Within PBEsol+D3, Sn5PbC2Ge4 (space group C2) (remark: doubtful: it includes the strain energy of another functional's geometry) is found to have an enthalpy of mixing ΔH_mix from the I-4m2 end members Sn3CGe2 and Pb3CGe2 of 3.152 meV per atom.